DFT results

When tetragonal CuLaSb2 (100) in P4/nmm (8.7 Å film) is calculated with PET-MAD-S 1.6 (machine-learned potential), the surface energy is 0.74 J m-2.
We ran SevenNet-l3i5 (machine-learned potential) on orthorhombic ordered Hf0.6Zr0.4C (010) in Immm (9.3 Å film) and found that its surface energy is 1.82 J m-2.
When orthorhombic CdSb (001) in Pbca (17.1 Å film) is calculated with r2SCAN meta-GGA (remark: doubtful: it includes the strain energy of another functional's geometry), the surface energy is 0.34 J m-2.
We ran EAM (force field) on the (001) surface of Co2NiCu2 in Immm (6.2 Å film) and found that its surface energy is 2.28 J m-2.
When the (001) surface of rock-salt InN in Fm-3m (11.6 Å film) is calculated with DFT (PBEsol), the surface energy is 0.93 J m-2.
We ran r2SCAN+SOC on the (11-20) surface of CdHgS2 in R3m (6.3 Å film) (remark: doubtful: it includes the strain energy of another functional's geometry) and found that its surface energy is 0.38 J m-2.
We ran r2SCAN meta-GGA on zircon-type HfSiO4 (110) (7.0 Å film) (remark: doubtful: it includes the strain energy of another functional's geometry) and found that its surface energy is 1.54 J m-2.
When orthorhombic B3NP2 (100) in Imm2 (9.0 Å film) is calculated with MACE-MPA-0 (machine-learned potential), the surface energy is 1.12 J m-2.
We ran DFT (PBEsol) on orthorhombic VTi4N5 (001) in Immm (7.4 Å film) and found that its surface energy is 3.10 J m-2.
When the (100) surface of Ga2AlSb3 in I-4m2 (6.6 Å film) is calculated with DFT (PBE), the surface energy is 0.50 J m-2.
When orthorhombic ordered Ga0.2Al0.8Sb (100) in Imm2 (8.7 Å film) is calculated with revTPSS (remark: doubtful: it includes the strain energy of another functional's geometry), the surface energy is 0.56 J m-2.
When trigonal ordered In0.5Al0.5N (11-20) in P3m1 (5.0 Å film) is calculated with DFT (PBE) (remark: doubtful: it includes the strain energy of another functional's geometry), the surface energy is 1.45 J m-2.
We ran CHGNet 0.3.0 (machine-learned potential) on chalcopyrite GaCuSe2 (110) (4.0 Å film) and found that its surface energy is 0.22 J m-2.
When orthorhombic ordered PtGe0.5Si0.5 (100) in Pmma (9.8 Å film) is calculated with DFT (PBEsol), the surface energy is 0.77 J m-2.
We ran SevenNet-l3i5 (machine-learned potential) on orthorhombic SnNiCuAg (100) in Pmn2_1 (6.5 Å film) and found that its surface energy is 0.97 J m-2.
We ran r2SCAN meta-GGA on the (100) surface of FeCoSi2 in P21 (4.4 Å film) (remark: doubtful: it includes the strain energy of another functional's geometry) and found that its surface energy is 2.13 J m-2.